Calculated properties

According to DFT-r2SCAN, an O atom (bonded to 2 In and 2 Zn at 1.96 to 2.30 Å) in a-InGaZnO4 (undefected host, quenched structure no. 4) (remark: such values missed their lab check; a learned potential made the glass) has a ¹⁷O quadrupolar coupling constant C_Q of -3.18 MHz and an EFG tensor asymmetry of 0.37.
At the HSE06 on r2SCAN+rVV10 geometries level, sphalerite-type AlN with Sc occupying 16.7% of the cation sublattice (stress-free, Al40Sc8N48 SQS supercell, one configuration) (remark: not checked against measurements) shows a VBM relative to wurtzite, aligned at the anions of -0.19 eV and a CBO with respect to the wurtzite phase (anion-aligned, positive if higher than in wurtzite) of -0.84 eV.
At the RPBE//r2SCAN+rVV10 level, the reaction Si2Cl6 → SiCl3* + SiCl3* (dissociative adsorption; SiCl3 = trichlorosilyl) on bare β-Si3N4(0001) (1.50 nm² supercell) (remark: r2SCAN+rVV10 missed its lab check on barriers; other bonds change too) shows a backward energy barrier of 2.86 eV.
At the DFT-PBEsol level, an isolated Rh adatom on Rh(111) with 0.25 ML O (remark: the added element's arrangement is assumed) shows a shortest distance to an O atom at the most stable adsorption site of 1.97 Å, a had at the global-minimum site (zero at the clean surface's outermost atom) of 0.66 Å, a Bader charge at the preferred adsorption site of 0.57 e and an adatom local spin magnetic moment, magnitude, by Hirshfeld analysis at the energetically most favourable site of 0.00 μ_B.
At the HSE06//r2SCAN+rVV10 level, the removal of one surface atom as MoO3(g) on monolayer MoS2, after replacing 8.6 S per nm² by O (1.40 nm² cell) (remark: not checked against measurements; an upper bound) shows an energy of removal at the most favourable site found, using surface ligands where any are needed of 9.57 eV.
According to PW6B95-D3(BJ)//ωB97X-D3(BJ), the gas-phase protolysis Ir(MeCp)(chd) + HCOOH → Ir(HCOO)(chd) + MeCpH (MeCpH: 1-methylcyclopentadiene, chd: 1,3-cyclohexadiene) (remark: the same calculation in ωB97M-V missed its lab check on transition metals' reaction enthalpies) has a ΔH_rxn at 298 K of 121.5 kJ mol⁻¹.
According to RPBE on rescaled r2SCAN geometries, a free-standing 1.79 nm thick (100) film of Cu [Fm-3m] (at 300 K, for charge transport in the [001] direction in a slab of 10 atomic planes) (remark: not checked against measurements) has a G_ball/W (ΔEF = -0.2 eV) of 22.6 G₀/nm, a G_ball/W (ΔEF = -0.1 eV) of 23.2 G₀/nm, a G_ball/W (ΔEF = +0.1 eV) of 24.7 G₀/nm and a G_ball/W (ΔEF = +0.2 eV) of 24.8 G₀/nm.
According to HSE06 on r2SCAN+rVV10 geometries, a rutile (001) TiO2/ZrO2 SL (5 and 1 cation planes in turn, stress-free, space group Cmcm) (remark: not checked against measurements; the rutile cell can't hold a distortion that may lower it) has a calculated bandgap of 3.59 eV.